Mg2NH (R-3m) | evGW@r2SCAN | computed smallest direct gap: 3.609 eV